We ran r2SCAN+rVV10 on H2O adsorbed on a full inhibitor layer of acetic acid (bound by AcOH + OH* → C2H3O2* + H2O; 0.7 per nm²) on amorphous SiO2 with a methylated surface, used as a model of SiOCH, having 2.8 Si-CH3 and 1.4 OH per square nanometer (1.45 nm² periodic slab model) (remark: one patch of a glass that a learned potential made; the slab may have a lower form) and found that its closest approach of the molecule's H to any surface O atom is 1.97 Å and its sum of the Bader net atomic charges over the adsorbed molecule is -0.03 e.